Simulation summary

Calculations on Ga6Mg23 in Fm-3m with DFT-r2SCAN yield a gallium electric field gradient (V_zz) of 1.47 ×10²¹ V/m², a quadrupole asymmetry parameter for gallium of 0.00, a magnitude of the Ga quadrupole coupling constant of 6.09 MHz and a maximum gallium nuclear quadrupole resonance (NQR) frequency of 3.05 MHz. Calculations on ZnPd7 in Fm-3m with DFT-r2SCAN yield a zinc electric field gradient (V_zz) of 0.00 ×10²¹ V/m².